crystal  case  functional  remark  mean bond length ⟨r⟩ of the stretching bonds [Å]
a-SiO$_{2}$ (4.1 OH/nm²)  band of the antisymmetric C-H stretch of CH3 bonded to Si (4 modes per cell) at the reacting site after the step O-H* + SiMe3(OMe) → O-SiMe2(OMe)* + CH4, 1.5 nm² cell  GGA-PBEsol  one small patch, and a learned potential made the glass; the product may have lower forms  1.103